DFT results

## adsorbed HF on a fluorinated monoclinic HfO₂ (-111) surface carrying 18.3 F atoms per nm², molecular adsorption, coverage 0.76 nm⁻²
r2SCAN+rVV10 results
remark: the surface is metastable, as it has a lower form; a bond of the surface opens
net charge of the adsorbed species by Bader partitioning: 0.00 e
adsorption-induced vacuum level shift: 0.10 eV

## the reaction CHCHCHCC* → CHCHCH* + C2* on Si-terminated hexagonal MoSi2(10-11)
RPBE//rev-vdW-DF2 results
remark: not checked against measurements
surface reaction energy ΔE, each adsorbate in its own cell: 0.78 eV

## Σ21 [-111] symmetric tilt grain boundary with a (541) boundary plane in fcc copper
PBEsol results
remark: not checked against measurements
work of separation per unit area: 3.06 J m-2

## gas-phase reaction TaCl4(OiPr) → TaHCl4 + Me2CO
ωB97M-V//PBE0-D3(BJ) results
remark: not checked against measurements; the saddle lies below the separated products; a structure keeps a stray imaginary mode
HTS − H_reactants at 298 K, single step: 157.0 kJ/mol
Δ‡G (one step, 298 K, 1 bar): 159 kJ/mol
Δ‡G (one step, 500 K, 1 bar): 160 kJ/mol
Δ‡G (one step, 700 K, 1 bar): 161 kJ/mol

## atomistic model 2 of SiO₂ on the (110) surface of silicon, O atom (bonded to 2 Si at 1.61 to 1.62 Å with an angle of 122°; 3.3 Å from the defect's centre; 0.5 Å into the amorphous SiO2 from the interface) at a Si dangling bond (backed by three Si, a centre of the Pb family) (charge 0; spin moment 1 μB; 2.2 Å into the Si from the interface) in a stack
PBEsol ΔSCF on HSE06 geometries results
remark: atoms' shifts narrowly missed their lab check; one small model of the interface; the mean of any spin-split line
O 1s binding energy shift relative to the average inside the defect-free amorphous SiO₂: -1.07 eV

## a-Si₃N₄ slab terminated by NH₂ (4.3 nm⁻²) and NH (4.3 nm⁻²), Mo(CO)6 adsorbed on a full inhibitor layer of butylamine (bound by BuNH2 → C4H11N*; 1.7 per nm²), 10 Pa gas pressure, 1.16 nm² cell
transition-state theory on HSE06-D3(BJ)//r2SCAN+rVV10 results
remark: not checked against measurements; one patch of a glass that a learned potential made; the slab has a lower form; with estimated vibrations
log10(θ) at adsorption-desorption equilibrium for the intact molecule, 250 °C, reactions ignored: -7.2

## N₂O adsorbed on low-cristobalite SiO₂(101) with a surface Si–CH₃ density of 4.9 nm⁻², coverage 0.61 per nm², reacted: CH3N2O (with CH3 from the surface, on Si)
HSE06-D3//r2SCAN+rVV10 results
remark: not checked against measurements; other products may be lower
reactive adsorption energy relative to the gas-phase molecule (negative = exothermic): -0.46 eV

## (Al, Ta) co-doped monoclinic HfO₂ (P21/c) with 6.25% Al and 6.25% Ta on the cation sites, +2% biaxial strain relative to the polar phase's (001) plane, lowest-energy orientation for this phase, one Hf₂₈Al₂Ta₂O₆₄ SQS cell
LDA results
remark: not checked against measurements
shortest pseudocubic lattice parameter: 5.035 Å
pseudocubic lattice parameter bpc, with apc ≤ bpc ≤ cpc: 5.040 Å
longest pseudocubic lattice parameter: 5.282 Å

## Sr₄Ti₃O₁₀ (Ruddlesden-Popper), (001) film clamped to the lattice of SrMoO3, space group Aea2
r2SCAN+rVV10 results
remark: not checked against measurements; its symmetry isn't settled
O contribution to the valence band maximum: 0.99
relative contribution of Ti orbitals to the CB edge: 0.91
relative contribution of O orbitals to the CB edge: 0.05

## B substituting for one Ni atom at a depth of 0.7 Å in Si-terminated NiSi₂(111)
rev-vdW-DF2 results
remark: this method missed its lab check on pure metals
energy to replace one nickel atom with boron, referred to gaseous BH₃ less 3/2 H₂ and to ferromagnetic solid nickel: 1.63 eV
segregation energy ΔE_seg referenced to a like site 3.8 Å beneath the surface (negative values favour this site): -0.47 eV

## CH₃CHC(O)CHC* dissociation to CH₃CC(O)CHC* + H* at the (0001) surface of ruthenium
RPBE//rev-vdW-DF2 results
remark: not checked against measurements
surface reaction energy ΔE, each adsorbate in its own cell: 0.08 eV

## dissociative electron attachment to gas-phase MoF₃(NH₂) forming NH₂⁻ and MoF₃
PBE0-D3(BJ)//ωB97X-D3(BJ) results
remark: not checked against measurements
minimum energy thermochemically required for the reaction at 0 K: 2.32 eV